According to ωB97M-V//PBE0-D3(BJ), the gas-phase reaction NbHF4 → NbF3 + HF (remark: not checked against measurements; the products need a change of spin) has a one-step enthalpy of the transition state relative to the reactants at 298 K of 218.5 kJ/mol, a one-step activation free energy at 298 K and 1 bar of 215 kJ/mol, a one-step activation free energy at 500 K and 1 bar of 213 kJ/mol and a one-step activation free energy at 700 K and 1 bar of 212 kJ/mol.
According to one-shot HSE06 on r²SCAN+rVV10 orbitals and geometries, an antipolar Pbca Hf0.5Zr0.5O2 (100) slab in vacuum (6 cation layers) (indexed on a 10.0 × 5.2 × 5.1 Å cell, Hf and Zr in alternate planes, with 1 H2O taken up on each face per 27 Å² cell) (remark: not checked against measurements) has an energy with respect to the bulk monoclinic (P21/c) phase and isolated H2O at 0 K of 275.9 meV per cation and a polymorph energy of the bulk from which the slab was cut, measured from the monoclinic (P21/c) bulk of 54.8 meV per cation.
According to rev-vdW-DF2//r²SCAN+rVV10, the reaction N-H* + AlMe2Cl → N-AlMeCl* + CH4 (first ligand exchange) on AlN(10-10), outermost Al atoms each bonded to one NH2, outermost N atoms each bonded to one H (0.93 nm² cell) (remark: not checked against measurements) has an adsorption energy before reaction (negative if bound) of -1.58 eV, a reaction energy after desorption of the gaseous product, relative to the separated reactants of -2.42 eV, an overall reaction energy at the best site found, separated reactants to separated products of -2.61 eV, an energy change from separated reactants to products still adsorbed on the surface of -2.53 eV and a desorption energy of the volatile product of 0.11 eV.
According to r2SCAN meta-GGA, Co on Si's site in zinc-blende SiGe (F-43m) (an ordered alloy, net spin 2 μB at charge -1 and 3 μB at charge -2) (remark: such values missed their lab check) has a reorganisation energy λ for q = -1, starting at the q = -2 equilibrium geometry of 0.06 eV, a mean number of phonons emitted (Huang–Rhys factor) on relaxing in charge state -1 from the charge -2 geometry of 4.5, a 1D effective phonon energy ħΩ, charge -1, -1/-2 CCD of 13 meV, a reorganisation energy λ for q = -2, starting at the q = -1 equilibrium geometry of 0.08 eV, a mean number of phonons emitted (Huang–Rhys factor) on relaxing in charge state -2 from the charge -1 geometry of 5.4 and a 1D effective phonon energy ħΩ, charge -2, -1/-2 CCD of 14 meV.
At the HSE06 hybrid DFT level, an N vacancy near the interface of Al2O3 on Al0.25Ga0.75N(0001) (1.5 Å into the Al0.25Ga0.75N from interface 1, the Ga face, (0001), of Al0.25Ga0.75N against Al2O3, at a site bonded to 1 Al + 3 Ga) (remark: one site in one model) shows a total spin magnetization in charge state -3 of 0.00 μB and a closest Al···Ga approach across the vacancy at charge state -3 of 2.58 Å.
According to ωB97M(2)//PBE0-D3(BJ), gaseous ZrCl (remark: spin-orbit coupling is treated only roughly; a ground state's spin is unsure) has a broken-symmetry (BS) doublet energy referenced to the quartet of 3.9 kJ/mol.
According to GGA-PBEsol, interstitial C solute at the symmetric tilt grain boundary of θ-CuAl2 with boundary plane (101) and tilt axis [010] (one solute atom per 0.92 nm²) (remark: not checked against measurements; a lower structure of the clean boundary exists) has an effect of solute on work of separation, per solute atom, Rice-Wang (positive = cohesion-enhancing, negative = embrittling), ground-state solute site on either fracture surface of 0.40 eV.
At the ωB97X-D3(BJ) level, the gas-phase reaction MoOCl4 + SiCl(OSiH3)3 → Mo(OSi(OSiH3)3)Cl5 (second reactant: a molecular model of a chloride; surface modeled: silica) shows a Hirshfeld partial charge on Mo in the reaction product of 0.80 e and a Hirshfeld partial charge on Si at the reaction center of the product of 0.62 e.
At the r²SCAN + Boltzmann transport with a constant mean free path level, Al (Fm-3m, no. 225) (r2SCAN structure) (remark: this method missed its lab check) shows an ordinary RH at 295 K (low-field limit, negative if electron-like) of -0.438 ×10⁻¹⁰ m³/C.
At the ωB97M-V//ωB97X-D3(BJ) level, the gas-phase dissociative ionization e⁻ + RuMeF → RuF + CH3⁺ + 2 e⁻ (remark: not checked against measurements; unsure, as CCSD(T) disagrees) shows a thermodynamic threshold (T = 0 K) of 12.07 eV.
At the RPBE on rescaled r²SCAN geometries level, a suspended (100)-oriented film, 0.71 nm in thickness, of cobalt silicide CoSi2 (Fm-3m, no. 225) (5 atomic layers, both faces Si-terminated, with 7.1 F atoms/nm² adsorbed in an ordered layer on the top face, 300 K, current along [001]) (remark: not checked against measurements) shows a ballistic conductance per unit width at E − EF = -0.2 eV of 7.70 G₀/nm, a ballistic conductance per unit width at E − EF = -0.1 eV of 7.03 G₀/nm, a ballistic conductance per unit width at E − EF = +0.1 eV of 7.27 G₀/nm and a ballistic conductance per unit width at E − EF = +0.2 eV of 6.96 G₀/nm.
At the detailed balance with unit sticking on r²SCAN+rVV10//rev-vdW-DF2 level, HCHO adsorbed on Ni/Si-terminated NiSi(010) (axes b < a < c) (remark: the same calculation in rev-vdW-DF2 missed its lab check on binding energies) shows a log10 k_des(200 °C) in s⁻¹ of -11.2, a log10 k_des(300 °C) in s⁻¹ of -6.3 and a log10 k_des(400 °C) in s⁻¹ of -2.8.
According to r²SCAN ΔSCF, the nearest metal to an H on metal at interstitial H (charge -1) in In-Ga-Zn oxide (amorphous, 3:1:2 metal atomic ratio) (remark: not checked against measurements; a learned potential made the glass; without the cell's charged background, about 0.2 eV higher per unit of positive charge; some sites aren't minima in HSE06; some sites include a lasting rearrangement of the glass; most sites probably have a lower form) has a Zn 2p core-level binding energy shift relative to the Zn average in the defect-free film, averaged over the 4 sites bonded to 3 O and 1 H of -0.06 eV and a Zn 2p core-level binding energy shift relative to the Zn average in the defect-free film, averaged over the 6 sites bonded to 4 O and 1 H of 0.09 eV.
At the LAK on r²SCAN geometries level, an O atom (bonded to 3 Ga; 3.73 Å from the defect) at interstitial H (charge -1; as a hydroxyl; nearest metals Ga at 2.3 Å, In at 2.4 Å, Ga at 2.6 Å, Zn at 2.6 Å and In at 2.6 Å) in amorphous In-Ga-Zn oxide (In:Ga:Zn = 1:2:1) (remark: such values missed their lab check; a learned potential made the glass; metals trap two of the electrons, and in HSE06 such forms are almost never as stable as charge +1; includes a lasting rearrangement of the glass) shows a ¹⁷O C_Q of 4.92 MHz.
According to r²SCAN+rVV10//rev-vdW-DF2, the reaction cyclo[C(CH2CH3)CH2CH2CHCH]* → EtCpH* + H* on Ru(0001) (EtCpH: 1-ethylcyclopentadiene) (remark: not checked against measurements) has a reaction energy with each species adsorbed separately of -0.46 eV.
At the ωB97M-V//ωB97X-D3(BJ) level, the gas-phase dissociative electron attachment e⁻ + BMe2(SiCl3) → BMe2 + SiCl3⁻ (remark: not checked against measurements) shows a thermodynamic threshold (T = 0 K) of 0.88 eV.